Simulation summary

Be in place of Hf at the 180° domain wall on (010) in polar orthorhombic (Pca21) Hf0.5Zr0.5O2 (with the tetragonal pattern reversed and the polar layers in register, which is locally Pbca, cations ordered in planes that alternate along c, charge -2, defect at (0, 0, 0) of the non-polar parent's cell, one defect per 53 Å² of wall) was studied in r²SCAN+rVV10, where its distance from Be to its nearest bonded neighbour at the lowest-energy domain-wall site equals 1.56 Å, its Be Bader charge at the energetically favoured wall site equals 1.76 e, its shortest bond length of Be in the energetically favored domain equals 1.55 Å and its net Bader charge of Be in the lower-energy domain equals 1.76 e.
The recoil ejection of SiH from the surface of Si(110), with one H on each top Si atom (kick 50° from the outward normal at a random open azimuth to the group SiH as a whole, which has 3 Si-Si bonds to the surface and whose Si lies 1.22 Å below the highest atom, 1.25 nm² cell at 0 K) was studied in DFT (r2SCAN) (remark: Bader's method divides the host's own bonds unreliably), where its QTAIM charge of the kicked Si atom prior to the kick equals 0.54 e and its average QTAIM charge of the Si atoms directly bonded to it before the impulse equals 0.49 e.
Within rev-vdW-DF2//r²SCAN+rVV10, H2O2 adsorbed on amorphous InGaZnO4 with 6.9 OH per nm² (coverage 0.86 per nm², intact) (remark: not checked against measurements; one small patch, and a learned potential made the glass; the surface is metastable, as it has a lower form) is found to have an electronic adsorption energy ΔE_ads, exothermic negative of -1.07 eV.
Within HSE06 ΔSCF on r²SCAN+rVV10 geometries, a surface O atom (bonded to Sn, and to Mo of the adsorbate; 0.1 Å above the adsorbate-free surface's top heavy atom) beside the adsorbed product of the step O-H* + MoO2Cl2 → O-MoO2Cl* + HCl on hydroxylated rutile SnO2(110), with 4.7 terminal OH and 4.7 bridging OH per nm² (coverage 0.78 per nm²) (remark: its lab check passed, but had no case like this; the product may have lower forms) is found to have a binding energy E_b of the oxygen 1s level with respect to the vacuum level of the surface without adsorbates (calibrated to one measured line) of 536.07 eV and an oxygen 1s core-electron binding energy shift (ΔCEBE) from the same level in the substrate of 0.04 eV.
Within transition-state theory on HSE06-D3(BJ)//r²SCAN+rVV10, bis(ethylcyclopentadienyl)ruthenium adsorbed on a full inhibitor layer of tris(dimethylamino)(methyl)silane (bound by SiMe(NMe2)3 + H* → SiC5H15N2* + C2H7N; 0.7 per nm²) on methylated amorphous SiO2 (a model of SiOCH), with 2.8 Si-CH3 and 1.4 OH per nm² (1.45 nm² cell) (remark: not checked against measurements; one patch of a glass that a learned potential made; the slab may have a lower form; with estimated vibrations) is found to have an Arrhenius E_des for intact molecular desorption at 250 °C of 0.67 eV, a log10 of the molecular desorption rate constant in s⁻¹ at 150 °C of 10.2, a log10 of the molecular desorption rate constant in s⁻¹ at 250 °C of 11.8 and a log10 of the molecular desorption rate constant in s⁻¹ at 350 °C of 12.8.
NiAs-type nickel bismuthide ((0001) top surface, current along [11-20], single crystal with fully diffuse surfaces) was studied in r²SCAN + a Boltzmann size-effect model (remark: not checked against measurements; its bulk resistivity comes from a calculation that missed its lab check), where its electrical resistivity at T = 295 K for a square cross-section interconnect line with 5 nm width equals 27.7 μΩ·cm, its electrical resistivity at T = 295 K for a square cross-section interconnect line with 10 nm width equals 18.4 μΩ·cm and its electrical resistivity at T = 295 K for a square cross-section interconnect line with 20 nm width equals 13.7 μΩ·cm.
the reactant complex of the gas-phase ligand exchange HfI4 + SiH3N(CH3)2 → Hf(N(CH3)2)I3 + SiH3I (singlet) was studied in PW6B95-D3(BJ)//ωB97X-D3(BJ) (remark: not checked against measurements), where its relative enthalpy ΔH at 298 K (isolated reactants taken as zero) equals -62.2 kJ mol⁻¹.
An O atom (bonded to 3 In; 2.01 Å from the defect) at interstitial H (charge -1; as a hydroxyl; nearest metals In at 2.6 Å, In at 2.7 Å, In at 3.0 Å, In at 3.0 Å and In at 3.1 Å) in a-InGaZnO (In:Ga:Zn = 3:1:2) was studied in LAK on r²SCAN geometries (remark: such values missed their lab check; a learned potential made the glass; the structure isn't a minimum in HSE06; it may ionize in a larger cell; metals trap two of the electrons, and in HSE06 such forms are almost never as stable as charge +1; includes a lasting rearrangement of the glass), where its nuclear quadrupole coupling constant C_Q of ¹⁷O equals 2.55 MHz.